First-principles data

PET-OMat-S (machine-learned potential) run on rhombohedral Tl₃SbS₃ (R3m), neutral sulfur-on-antimony antisite (S_Sb), 28-atom cell, from the pure elements finished: energy of formation = 1.59 eV